Calculated properties

crystal & symmetry & system & method & energy of formation [eV] \\
\hline
calcium chromium oxide (Ca$_{2}$Cr$_{3}$O$_{8}$) & C2/m, No. 12 & $\mathrm{v_{O}}$ (q = 0) defect (site 2 of 3), 26-atom supercell, elemental reference states & GGA-PBEsol & 3.71 \\